First-principles data

formula & space group & system & theory & remark & result \\
\hline
freestanding (110)-oriented nonpolar Pbcn Hf$_{0.5}$Zr$_{0.5}$O$_{2}$ thin film with a thickness of 2 cation layers & - & indices based on a 5.0 × 5.7 × 5.2 Å unit cell, layered Hf/Zr ordering, bare surfaces & r2SCAN+rVV10 & not checked against measurements; the film left that phase as it relaxed, and what it became depends on the search & spacing between cation layers 1 and 2 (counted from the surface, mean of both faces) 3.579 Å \\
tetragonal HgCd$_{2}$ & I4/mmm, #139 & r2SCAN-relaxed structure & r2SCAN + spin-orbit coupling & - & ballistic conductance per area (across the (001) plane) 0.609 ×10¹⁵ S/m²; ballistic conductance per area (across the (100) plane) 0.615 ×10¹⁵ S/m²; ballistic conductance per area (across the (110) plane) 0.629 ×10¹⁵ S/m²; ballistic conductance per area (across the (101) plane) 0.643 ×10¹⁵ S/m²; ballistic conductance per area (across the (111) plane) 0.645 ×10¹⁵ S/m² \\
amorphous InGaZnO4 & - & In atom (neighbours O at 2.08, 2.12, 2.18, 2.19 and 2.24 Å; nearest metal Zn at 3.24 Å; 4.14 Å from the defect) at an O vacancy (charge +1; the missing O was bonded to 2 In, 1 Ga and 1 Zn; nearest metals In at 1.8 Å, In at 2.1 Å, Ga at 2.1 Å, Zn at 2.7 Å and In at 3.1 Å) & DFT-r2SCAN & not checked against measurements; a learned potential made the glass; this method's Ga and In couplings were 30 to 70% too small in two measured radicals; the isotropic part lacks core polarization & isotropic ¹¹⁵In hyperfine coupling 90.9 MHz; principal ¹¹⁵In hyperfine value (smallest in size) 90.0 MHz; principal ¹¹⁵In hyperfine value (middle in size) 90.3 MHz; principal ¹¹⁵In hyperfine value (largest in size) 92.4 MHz \\
a free-standing (110) film of 8 cation layers cut from monoclinic (P21/c) HfO2 & - & with 1 × (O replaced by NH) on each face per 38 Å² cell & one-shot HSE06 on r2SCAN+rVV10 orbitals and geometries & not checked against measurements & surface energy (mean of both faces, relative to the crystal and free NH3 and H2O at 0 K) 2.0 J/m2; energy relative to the bulk monoclinic (P21/c) phase and free NH3 and H2O at 0 K 584.7 meV per cation; energy change from the bare film (per O replaced by NH, taking up NH3 and giving off H2O, negative if favorable) 1.095 eV \\
half-OH, half-H terminated Si(100)-(2×1) surface (one of each per dimer, every OH on the same side of the row) & - & etch step (*Si)2(*SiH)Si(OH) + HF(g) + H2O(g) → (*Si)2SiF(OH) + *SiH2 + H2O(g) (HF breaking the Si-Si dimer bond, with H2O as the proton's relay), 1.18 nm² surface cell & HSE06-D3(BJ)//r2SCAN+rVV10 & not checked against measurements & co-adsorption energy of both molecules before reaction (negative if bound) -1.12 eV; reaction energy (from the separated reactants to the separated products) -1.31 eV \\
polar orthorhombic (Pca21) Hf0.5Zr0.5O2 with Bi on 18.8% of the cation sites and compensating vacancies on 4.69% of the O sites & - & stress-free, one quasi-random Hf13Zr13Bi6O61 cell, single domain, axis 1 the long one and 3 along the polarization as counted from fluorite & DFT-PBEsol & not checked against measurements; the polar phase is strongly distorted & piezoelectric constant e33 -0.21 C/m²; piezoelectric constant e31 -0.71 C/m²; piezoelectric constant e32 -1.80 C/m²; piezoelectric constant e15 -0.08 C/m²; piezoelectric constant e24 0.53 C/m² \\
Zn-Ti codoped zincblende AlN with 4.17% and 4.17% of the cations replaced, respectively & - & unstressed, disorder represented by a single Al$_{44}$Zn$_{2}$Ti$_{2}$N$_{48}$ quasirandom cell & DFT (LDA) & not checked against measurements & lattice constant a 4.358 Å \\
two-atom system of uncharged Nb and Pt in free space & - & projectile: Pt, target: Nb at rest, energy: lab frame, scattering: classical, potential: repulsive part, state: lowest found & scalar-relativistic r2SCAN & not checked against measurements & nuclear stopping cross section (at 310 eV) 668 eV Å²; nuclear stopping cross section (at 930 eV) 1350 eV Å²; nuclear stopping cross section (at 3100 eV) 2680 eV Å²; nuclear stopping cross section (at 9299 eV) 4500 eV Å² \\